Computed values

Task: estimate the r2SCAN with HSE06 band edges result for a Sb substitutional on Zr in ZrO2 [No. 137] (remark: this method missed its lab check).
Answer: highest stable charge q 1 e and q_min (lowest stable charge state) -1 e